Task: estimate the HSE06 result for trigonal Cd2OF2 (P-3m1).
Answer: calculated smallest direct band-gap energy Eg,dir 2.36 eV

Task: estimate the r2SCAN result for trigonal Mg7O6(OH)2 (P-3m1).
Answer: volume per atom 8.8 Å³ per atom

Task: estimate the r2SCAN result for L21 Rh2CuSn.
Answer: enthalpy of formation -0.37 eV atom⁻¹

Q: What does r²SCAN+rVV10 give for orthorhombic KInCl2(010) (Cmcm)?
A: The E_vac − E_VBM is 5.10 eV.